Computed values

Rh (No. 225), (111) cleavage through a layer of substitutional Ni on Rh sites, 4.0 Ni per nm² or 1 per 4 primitive cells of the plane, neutral cell, cut between atomic planes 2.19 Å apart / RPBE on rescaled r²SCAN geometries (remark: not checked against measurements; may be of another magnetic state) / relaxed work of separation W_sep (both surfaces combined): 3.59 J m⁻²
a Ga dangling bond (backed by three As) near the interface of HfO2 on GaAs(110), 1.0 Å into the GaAs from interface 1, the upper (110) face of GaAs against HfO2, total charge +1, reaction: Ga-H + H in a bond of the channel → bare Ga + H2 / HSE06 + transition-state theory with a kT/h prefactor (remark: one path at one site in one model; the bonds that change differ from those named; not checked against measurements) / lg(kf/s⁻¹), ZPE-corrected, at 125 °C: 7.1 / lg(kf/s⁻¹), ZPE-corrected, at 400 °C: 9.7 / base-10 logarithm of the reverse rate constant (s⁻¹) including zero-point energy at 125 °C: 4.1 / base-10 logarithm of the reverse rate constant (s⁻¹) including zero-point energy at 400 °C: 8.0
Co substituting for B in free-standing single-layer h-BN / r²SCAN+rVV10 (remark: such values missed their lab check) / (+/0) charge transition level above the VBM: -0.41 eV / Fermi-level position of the +1/0 charge-state transition, with the vacuum level as zero: -6.45 eV / (0/-) charge transition level above the VBM: 3.21 eV / Fermi-level position of the 0/-1 charge-state transition, with the vacuum level as zero: -2.83 eV
AlSb (No. 216), substitutional Cu on the Al site at the Al-core 30° Shockley partial, Burgers vector 1/6⟨112⟩, line along ⟨110⟩, glide plane (111), core structure: glide set, with its core atoms paired along the line, one defect per 17.5 Å of line / HSE06 on r²SCAN geometries (remark: the same calculation in r2SCAN missed its lab check in Si) / binding energy to the dislocation (positive = attractive) at a Fermi level 0.28 eV above the VBM: 1.32 eV / binding energy to the dislocation (positive = attractive) at a Fermi level 1.35 eV above the VBM: -0.08 eV
Al(C₂H₅)₃* → Al(C₂H₅)₂* + C₂H₅* step on a mixed Al/Sc-terminated Al₃Sc(111) slab carrying 6.9 co-adsorbed Cl per nm², 1.16 nm² cell / r²SCAN+rVV10//rev-vdW-DF2 (remark: the same calculation in rev-vdW-DF2 missed its lab check on clean surfaces' barriers; the layer rearranges into a higher form than its reference, and a lower one may exist; it binds differently on the clean surface) / transition-state energy relative to that on the clean surface, both referenced to the gas phase: 0.75 eV
reaction WBr5(g) + 5/2 chd(g) → W(s) + 5/2 C6H6(g) + 5 HBr(g), chd: 1,3-cyclohexadiene / ωB97M(2) with measured sublimation enthalpies (remark: the same calculation in ωB97M-V missed its lab check) / enthalpy of reaction at 298 K: 0.03 eV
aqueous cleavage of the Si-Si bond of SiF3-SiH2BH3⁻ (a cluster model of boron-doped silicon) by F⁻, 3 further explicit waters, etchant at 1 mol/L, an alternative to the lowest path found, associative path / ωB97M-V/SMD//B3LYP-D4 (remark: this method missed its lab check; rough, as a constrained structure stands in for a saddle; continuum solvation is poor at so high a charge) / Gibbs free energy barrier at 25 °C (largest rise from the reactants or any preceding minimum): 145.5 kJ/mol
bare (001)-oriented monoclinic ZrO₂ surface, etch step *OH + *OH → *O + H2O(g) (H2O forming from OH and a neighbouring OH; once the site has reacted with 2 HF), 1.07 nm² cell / rev-vdW-DF2//r²SCAN+rVV10 (remark: not checked against measurements; the initial surface may have a lower form; the surface is metastable, as it has a lower form) / reaction barrier: 0.94 eV / reverse activation barrier with respect to the adsorbed final state: 0.06 eV
clean β-Si₃N₄(101̄0) surface, Si atom (in C3H9Si; bonded to 3 C, and to N of the surface) of reacted SiMe3Cl (split into C3H9Si (on N) and Cl (on Si)), coverage 0.76 per nm² / HSE06 ΔSCF on r²SCAN+rVV10 geometries (remark: not checked against measurements; other products may be lower) / ΔBE(Si 2p3/2) vs. Si bonded to 3 C and 1 Cl in Me3SiCl(g): -0.95 eV
monoclinic HfO₂ (No. 14), Al-W pair (Al_{Hf}–W_{Hf}), charge -1, spin 1, about C1 symmetry, nucleus: Hf with 7 O at 2.04 to 2.25 Å, 3.45 Å from the atom with the most spin / PBEsol on HSE06 geometries (remark: hardly checked against measurements for such a metal; the isotropic part lacks core polarization) / isotropic hyperfine coupling constant of ¹⁷⁷Hf: 8.64 MHz / ¹⁷⁷Hf anisotropic hyperfine parameter b (A∥ = a + 2b): 0.29 MHz
amorphous HfO₂ film on amorphous Al₂O₃, Hf atom (bonded to 1 H at 1.98 Å and 5 O at 2.00 to 2.16 Å; bonded to the added H; 0.9 Å into the amorphous HfO2 from the interface) at interstitial H (charge -1; 2.3 Å into the amorphous HfO2 from the interface) in a stack / HSE06 ΔSCF (remark: atoms' shifts narrowly missed their lab check; one small model of the interface; the frozen core made Hf's shifts 21% too large in test molecules) / ΔBE(Hf 4f) vs. the interior mean of defect-free amorphous HfO₂: -0.56 eV
Al(C₂H₅) adsorbate on D0₂₃-type ZrAl₃(110), Al termination / optB88-vdW//rev-vdW-DF2 (remark: the same calculation in rev-vdW-DF2 missed its lab check) / energy of formation from Al(s), CH₄(g) and H₂(g): 0.79 eV
Rh diffusion along the symmetric tilt grain boundary of hcp Ru with boundary plane (101̄1) and tilt axis [12̄10] / RPBE (remark: the same calculation in r2SCAN missed its lab check) / total activation energy for diffusion along [12̄10]: 3.53 eV / total activation energy for diffusion along [101̄2̄]: 4.06 eV / change in diffusion activation energy from bulk to boundary (direction of lowest activation energy): -1.27 eV / activation energy in the easiest direction minus the bulk value, plus the segregation energy: -1.30 eV
amorphous In-Ga-Zn oxide (In:Ga:Zn = 2:1:3), In atom (bonded to 5 O; 2.61 Å from the defect) at an O vacancy with two H 3.6 and 3.9 Å away (charge +2; as one H on metal and a hydroxyl; the missing O was bonded to 1 In and 3 Zn; the metals nearest to the vacant site are Zn at 1.7 Å, Zn at 2.2 Å, Zn at 2.2 Å, In at 2.5 Å and Zn at 3.0 Å) / LAK on r²SCAN geometries (remark: such values missed their lab check, which had only other elements; a learned potential made the glass) / ¹¹⁵In quadrupolar coupling constant C_Q: -219 MHz
aqueous cleavage of the Si-O bond of Si(OH)3-OPO(OH)2 (a cluster model of phosphosilicate glass) by two HF, 3 further explicit waters, etchant at 1 mol/L, its parts already together, associative path / r²SCAN-D4/SMD//B3LYP-D4 (remark: this method missed its lab check; the change with temperature is unreliable) / log10 of the reaction rate per bond in 1/s from the Eyring equation at 80 °C with the preassociated etchant complex at 1 M: 8.5
MgO (Fm-3m), interstitial Cu, charge +2, 1 unpaired electron, no free-carrier scattering, 1e20 defects/cm³, 300 K, relaxation-time approximation / HSE06 (partly with r²SCAN force constants) + T-matrix and Boltzmann transport (remark: the same calculation in r2SCAN missed its lab check on dopants that give free carriers; the defect's scattering is probably a little low; leaves out scattering by the defect's spin or reorientation; may not be converged in the phonon mesh; rough, as an atom is too loosely held to be harmonic) / phonon frequency at 50% thermal conductivity accumulation: 6.8 THz / phonon MFP at 50% thermal conductivity accumulation: 16 nm
gas-phase reaction Ru(C2H5)Cp(CO)2 + Si(CH3)(OSiH3)3 → Ru(CH3)Cp(CO)2 + Si(OSiH3)3(CH2CH3), second reactant: a molecular model of a methyl; surface modeled: a low-k organosilicate / ωB97M-V//ωB97X-D3(BJ) (remark: not checked against measurements; part of the path wasn't followed, so the barrier may be higher) / 298 K activation enthalpy for the singlet channel measured from the separated-reactant asymptote: 280.2 kJ/mol
nitrided SiO₂/Si(001), Si atom (bonded to 1 O at 1.64 Å and 3 Si at 2.35 to 2.41 Å; bonded to the added O; 1.3 Å into the Si from the interface) at a Si dangling bond (backed by three Si) with added OH (charge 0; 0.1 Å into the Si from the interface) in a stack / r²SCAN ΔSCF on HSE06 geometries (remark: atoms' shifts narrowly missed their lab check; one small model of the interface; the frozen core made Si's shifts 12% too large in test molecules) / ΔEB(Si 2p) referenced to the mean EB inside the Si without the defect: 0.79 eV
wurtzite GaN (No. 186), As-B pair (As_{N}–B_{Ga}), charge +1, spin 1/2, about Cs symmetry, nucleus: N with 1 B at 1.57 Å and 3 Ga at 2.01 to 2.06 Å, 2.87 Å from the atom with the most spin, mean of 3 alike / HSE06 hybrid DFT / p-orbital spin population in the atom's PAW sphere: 0.062 electrons
cubic Y2O3 (Ia-3), Al on Y's site next to interstitial O, charge -2, C1 symmetry, local vibrational mode: the 2nd highest of 5, mainly a stretch of O-Al / PBEsol at r²SCAN's lattice (remark: its lab check passed, but had no case like this) / harmonic wavenumber ν̃: 680 1/cm
theta-NTa, Sn-vacancy pair (Sn_{Ta}–Vac_{Ta}), in the lowest form on its migration path / RPBE (remark: a rival form or path lies close; not checked against measurements) / lowest eigenvalue of the elastic dipole tensor (positive for lattice expansion): -5.8 eV / median of the three elastic dipole tensor eigenvalues (positive when the crystal tends to expand): 9.2 eV / largest principal value of the elastic dipole tensor (positive for lattice expansion): 9.2 eV
ordered Hf₀.₅Zr₀.₅O₂ (No. 7), Sc-H pair (Sc_{Hf}–Hᵢ), net spin 1 μB at charge +1 and 0 μB at charge 0, in a metastable form at charge +1 / HSE06 hybrid DFT (remark: such energies were too low in their lab check) / Eem^vert (e⁻ capture, initial q = +1): 3.83 eV
reaction Sc(Me-amd)Cp2(g) + 1/2 Si2H6(g) → ScSi(s) + 5/2 CpH(g) + 3/2 HCN(g) + 11/4 H2(g) + 1/4 N2(g), Me-amd: N,N'-dimethylacetamidinate / ωB97M(2) with measured sublimation enthalpies and rev-vdW-DF2's formation energy of the solid (remark: the same calculation in ωB97M-V missed its lab check) / enthalpy of reaction at 298 K: 5.08 eV
alpha-quartz GeO₂ (No. 152), F incorporated on the O sublattice, net spin 1 μB at charge 0 and 0 μB at charge -1, in a metastable form at charge 0 / DD-r²SCAN + one-dimensional multiphonon theory with HSE06 coupling (remark: one charge is never the lowest (negative U); it has rearranged away from the named sites; one vibration describes it poorly; near or past the s-wave limit, so it only shows fast capture; such values missed their lab check badly, and real capture can be far faster) / direct NMP electron capture cross section, 300 K, charge state 0: 5.3e-13 cm²
B-Ta2O5 (C2/c), Ge on Ta's site / DD-RSH-CAM (remark: this charge state isn't settled) / Ge displacement from the ideal lattice site, charge state +1: 0.32 Å
gaseous Mn(OH)(hfac), name: (hexafluoroacetylacetonato)(hydroxo)manganese / r²SCAN-D4//ωB97X-D3(BJ) (remark: not checked against measurements) / ionisation energy (vertical): 8.87 eV / ionization energy (adiabatic): 8.09 eV / vertical first electron affinity: 1.63 eV / EA_adiab: 2.17 eV / negative-ion vertical detachment energy: 2.51 eV
amorphous Ga-Zn-O with Ga:Zn = 2:1, O atom (of a hydroxyl; neighbours Ga at 1.86 Å (which has 4 O), Zn at 1.93 Å (4 O); H at 1.001 Å; 1.0 Å from the defect) at interstitial H (charge +1; as a hydroxyl; nearest metals Zn at 2.3 Å, Ga at 2.4 Å, Zn at 2.6 Å, Zn at 2.8 Å and Ga at 3.1 Å), 1 eV broadening, energy scale calibrated to ZnO's measured peak / r²SCAN with half a core hole (remark: not checked against measurements; a learned potential made the glass) / maximum cross-section σ_max of the 1st of 2 O K-edge absorption peaks: 1.45 Mb / σ_abs at O K-edge peak 2 of 2: 0.56 Mb
yttrium interstitial in amorphous Ru₄₆W₂₈N₂₆, relaxed from the largest voids, mean over sites / PBEsol on r²SCAN geometries (remark: not checked against measurements; a learned potential made the glass; the glass settled further at some sites; an estimate, as the glass settled further at some sites) / formation energy in the Y-rich limit (bulk Y reference): -1.96 eV
bare InP(110), recoil ejection of P from the surface, kick along the outward normal to the P atom, which has 3 P-In bonds to the surface and lies 0.01 Å below the highest atom, 1.47 nm² cell at 0 K / PBEsol on r²SCAN geometries (remark: not checked against measurements) / frozen-geometry removal energy E_rem of neutral P: 5.66 eV
OH-terminated anatase TiO₂(001) (4.7 terminal OH nm⁻²), C atom (bonded to 2 H and 2 C; one of 2 alike) of intact adsorbed butanal, coverage 0.78 per nm² / r²SCAN+rVV10 (remark: the real surface's full reconstruction is left out; at best metastable, as a reacted form is lower; a bond of the surface opens) / internuclear distance of the carbon-hydrogen bond: 1.10 Å / C-C bond distance: 1.52 Å / z coordinate relative to the highest non-hydrogen atom of the slab without adsorbate: 1.8 Å
low quartz (O₂Si), P-O pair (P_{Si}–Oᵢ), net spin 1 μB at charge 0 and 0 μB at charge -1, in a metastable form at charge 0 / DD-r²SCAN / (0/-) charge transition level above the VBM: 4.65 eV / (0/-) charge transition level below the CBM: 5.93 eV
2H-WSe₂:Te (P63/mmc, 6.25% Se-site substitution, [Te] = 2.0×10²¹ cm⁻³), bulk layered crystal, periodic array of neutral dopants, at the undoped r2SCAN+rVV10 lattice, no spin-orbit coupling / HSE06 on r²SCAN+rVV10 geometries (remark: not checked against measurements) / energy shift on doping of the lowest component of the split conduction band minimum: -0.056 eV / spectral weight (split conduction band edge, lowest level): 82 % / E(2nd-lowest split CBM level, doped) − E_CBM(undoped): 0.022 eV / Bloch spectral weight of the next-to-lowest level of the split CB edge: 10 %